DFT results

Calculations on V4GaC3 in P63/mmc with r²SCAN yield a superconducting Tc (mu* = 0.10) of 0.00 K and a superconducting Tc (mu* = 0.16) of 0.00 K.

Calculations on Sr3Ga3Ge2TaO14 in #150 with r²SCAN (remark: without LO-TO splitting) yield a highest phonon wavenumber at q = 0 (without LO–TO splitting) of 831 cm-1.

With HSE06 + SOC, we obtain for MgHgTe2 in #122 a thermopower S (undoped, T = 900 K) of -477 μV/K.

Calculations on β-PrZnPO with r²SCAN yield a volume per atom of 18.1 Å³ per atom.

With r²SCAN, we obtain for HfSnSi2O7 in #5 a frequency of the strongest Raman-active phonon of 184 cm-1, an integrated intensity of the strongest Raman line as a percentage of the total of 16, a Raman efficiency dS/dΩ of the most intense line of 63 ×10⁻⁹ per cm per sr, a total Raman scattering efficiency S of 400 ×10⁻⁹ per cm per sr and an orientationally averaged clamped-ion permittivity of 3.82.

Calculations on hole carriers in Ca2Ag3TaO6 in #12 with HSE06 + SOC yield a thermoelectric power (TEP) at 900 K with doping of 1e+18 per cubic centimetre of 862 μV/K, a thermoelectric power (TEP) at 900 K with doping of 1e+19 per cubic centimetre of 664 μV/K, a thermoelectric power (TEP) at 900 K with doping of 1e+20 per cubic centimetre of 465 μV/K and a thermoelectric power (TEP) at 900 K with doping of 1e+21 per cubic centimetre of 265 μV/K.

Calculations on NiGa2CrO6 in #15 with r²SCAN+U yield a per-axis rms displacement of Ni atoms from equilibrium at 298 K of 0.065 angstrom, a per-axis rms displacement of Ga atoms from equilibrium at 298 K of 0.065 angstrom, a per-axis rms displacement of Cr atoms from equilibrium at 298 K of 0.059 angstrom and a per-axis rms displacement of O atoms from equilibrium at 298 K of 0.075 angstrom.

With r²SCAN+U+rVV10, we obtain for TlMo2O2Cl7 in #59 an upper limit of the phonon spectrum of 1051 cm-1, a highest longitudinal-optic mode frequency at the Brillouin zone centre of 1051 cm-1, a centroid of the phonon DOS of 217 cm-1, a Debye temperature from the mean phonon frequency of 417 K, a largest gap in the phonon spectrum of 631 cm-1 and a phonon zero-point energy EZP of 40.4 meV per atom.

With r²SCAN, we obtain for SrRuSbO6 in #149 an average on-site force constant of Sr of 94 N/m, an average on-site force constant of Ru of 599 N/m, an average on-site force constant of Sb of 548 N/m and an average on-site force constant of O of 221 N/m.

Calculations on SnSbSe3 in #11 with r²SCAN+rVV10 (remark: without LO-TO splitting) yield a highest phonon wavenumber at q = 0 (without LO–TO splitting) of 210 cm-1.

With r²SCAN, we obtain for Sr4NF5 in Immm a strontium phonon band centre of 142 cm-1, a nitrogen phonon band centre of 351 cm-1 and a fluorine phonon band centre of 230 cm-1.

With r²SCAN, we obtain for Bi2Si3O9 in #176 (at 600 K) a median mean free path of heat carriers of 24 nm, a median group velocity of heat-carrying phonons of 2.4 km/s and a median lifetime of the phonons responsible for heat conduction of 7.8 ps.